We ran r2SCAN+rVV10 on Cd adatom on free-standing 1H-MoSe$_{2}$ monolayer with a MoSe_3 vacancy cut from the upper face, one Mo removed with three of its Se neighbours (adsorbed from below) and found that its Bader charge on the Cd atom is 0.44 e, its Cd magnetic moment (Hirshfeld) is 0.00 Bohr magnetons, its M$_{tot}$ is 0.0 Bohr magnetons, its closest Cd–Se distance is 2.67 Å and its closest Cd–Mo distance is 2.83 Å.
We ran r2SCAN on Cd on Te's site in zinc-blende CdTe in F-43m (charge 0) and found that its Bader effective charge of an individual Cd atom at a distance of 1.0 Å from the defect center is 0.38 e, its Bader effective charge of an individual Cd atom at a distance of 1.9 Å from the defect center is 0.06 e, its Bader effective charge of an individual Cd atom at a distance of 3.0 Å from the defect center is 0.40 e, its Bader effective charge of an individual Te atom at a distance of 3.2 Å from the defect center is -0.60 e, its Te Bader charge (mean of 2 atoms, 3.4 Å from defect centre) is -0.60 e and its Cd Bader charge (mean of 2 atoms, 4.1 Å from defect centre) is 0.47 e.